Computed values

According to DFT-HSE06, zinc-blende GeSi in F-43m has a theoretical band gap of 1.08 eV. In experiments on Si0.5Ge0.5 (alloy, amorphous), the optical gap is 1.45 eV (film, hydrogenated a-Si,Ge:H, about 50 at.% Ge, glow discharge, Tauc plot).